{"formula": "SrCa2F6", "sg": "I4/mmm", "case": "-1% biaxial strain in the (001) plane", "xc": "DFT-LDA", "volume per atom [A^3/atom]": 13.2}
{"formula": "Ti4V2CN", "sg": "P-3m1", "xc": "DFT (PBEsol)", "near-Fermi-level density of states (DOS, window half-width ≈ 0.2 eV) [states/eV per atom]": 1.139}
{"formula": "WTiC", "sg": "Pna21", "xc": "PET-OMat-S (machine-learned potential)", "formation energy from the elements [eV per atom]": -0.48}
{"formula": "Sr6GeN2S", "sg": "P4/mmm", "xc": "DFT (PBEsol)", "frequency of the lowest Γ-point optical mode (negative values denote imaginary frequencies) [1/cm]": -76.67}